Pd2CuSb in Fm-3m, cubic / r²SCAN / n(Sb 5p) per atom summed over filled states: 3.4 / centre of gravity of the occupied Sb 5p states with respect to the Fermi energy: -4.54 eV
vanadium dioxyfluoride (VO2F) in Cc, monoclinic / r²SCAN / n(V 3d) per atom summed over filled states: 2.8 / barycentre of the filled part of the V 3d band referenced to the valence band edge Ev: -3.42 eV / n(O 2p) per atom summed over filled states: 4.6 / barycentre of the filled part of the O 2p band referenced to the valence band edge Ev: -2.31 eV / n(F 2p) per atom summed over filled states: 5.6 / barycentre of the filled part of the F 2p band referenced to the valence band edge Ev: -3.38 eV
LaTaN3 in C2/m / r²SCAN / n(N 2p) per atom summed over filled states: 3.9 / barycentre of the filled part of the N 2p band referenced to the valence band edge Ev: -3.25 eV
Ca2Ag2Al3 in C2/m, monoclinic / r²SCAN / n(Ag 4d) per atom summed over filled states: 9.8 / centre of gravity of the occupied Ag 4d states with respect to the Fermi energy: -5.62 eV / n(Al 3p) per atom summed over filled states: 2.7 / centre of gravity of the occupied Al 3p states with respect to the Fermi energy: -2.59 eV
CsTlO in C2/m, monoclinic / r²SCAN+rVV10 / n(O 2p) per atom summed over filled states: 5.0 / barycentre of the filled part of the O 2p band referenced to the valence band edge Ev: -1.74 eV
Ti4CSb2N in P-3m1, trigonal / r²SCAN / n(Ti 3d) per atom summed over filled states: 2.9 / centre of gravity of the occupied Ti 3d states with respect to the Fermi energy: -2.55 eV / n(C 2p) per atom summed over filled states: 3.4 / centre of gravity of the occupied C 2p states with respect to the Fermi energy: -3.60 eV / n(Sb 5s) per atom summed over filled states: 1.6 / centre of gravity of the occupied Sb 5s states with respect to the Fermi energy: -10.11 eV
LiTlPtF6 in P-31c / r²SCAN / n(Tl 6s) per atom summed over filled states: 1.9 / barycentre of the filled part of the Tl 6s band referenced to the valence band edge Ev: -1.90 eV / n(Tl 6p) per atom summed over filled states: 0.3 / barycentre of the filled part of the Tl 6p band referenced to the valence band edge Ev: -3.69 eV / n(Pt 5d) per atom summed over filled states: 7.4 / barycentre of the filled part of the Pt 5d band referenced to the valence band edge Ev: -3.37 eV
Re2O3(PO4)2 in Pnma, orthorhombic / r²SCAN / n(Re 5d) per atom summed over filled states: 4.1 / barycentre of the filled part of the Re 5d band referenced to the valence band edge Ev: -6.30 eV / n(P 3p) per atom summed over filled states: 1.0 / barycentre of the filled part of the P 3p band referenced to the valence band edge Ev: -7.49 eV / n(O 2p) per atom summed over filled states: 4.9 / barycentre of the filled part of the O 2p band referenced to the valence band edge Ev: -5.26 eV
Ag3Zn4Al4 in P-1, triclinic / r²SCAN / n(Ag 4d) per atom summed over filled states: 9.8 / centre of gravity of the occupied Ag 4d states with respect to the Fermi energy: -5.83 eV / n(Zn 3d) per atom summed over filled states: 10 / centre of gravity of the occupied Zn 3d states with respect to the Fermi energy: -7.96 eV / n(Al 3p) per atom summed over filled states: 2.7 / centre of gravity of the occupied Al 3p states with respect to the Fermi energy: -4.19 eV
Sc2ZrCu3 in P4/mmm, tetragonal / r²SCAN / n(Sc 3d) per atom summed over filled states: 1.9 / centre of gravity of the occupied Sc 3d states with respect to the Fermi energy: -1.95 eV / n(Zr 4d) per atom summed over filled states: 3.3 / centre of gravity of the occupied Zr 4d states with respect to the Fermi energy: -1.96 eV / n(Cu 3d) per atom summed over filled states: 9.7 / centre of gravity of the occupied Cu 3d states with respect to the Fermi energy: -3.38 eV
Ta6Rh5Pt in Immm, orthorhombic / r²SCAN / n(Ta 5d) per atom summed over filled states: 3.9 / centre of gravity of the occupied Ta 5d states with respect to the Fermi energy: -2.65 eV / n(Rh 4d) per atom summed over filled states: 8.2 / centre of gravity of the occupied Rh 4d states with respect to the Fermi energy: -3.14 eV / n(Pt 5d) per atom summed over filled states: 8.8 / centre of gravity of the occupied Pt 5d states with respect to the Fermi energy: -4.33 eV
Rb2LiYCl6 in Fm-3m / r²SCAN+rVV10 / n(Rb 4p) per atom summed over filled states: 6.0 / barycentre of the filled part of the Rb 4p band referenced to the valence band edge Ev: -8.63 eV / n(Y 4d) per atom summed over filled states: 1.7 / n(Cl 3p) per atom summed over filled states: 5.6 / barycentre of the filled part of the Cl 3p band referenced to the valence band edge Ev: -1.21 eV